Computed values

| Compound | Theory | O adsorption energy at 1/4 ML [eV] | O adsorption energy from 1/4 to 1/2 ML [eV] | O adsorption energy from 1/2 to 1 ML [eV] | Upright O vibration at 1/4 ML [cm⁻¹] |
|---|---|---|---|---|---|
| O on a monolayer Al skin over a Li interlayer on Al(111) | PET-MAD (a learned potential) | -5.45 | -5.55 | -6.14 | 353 |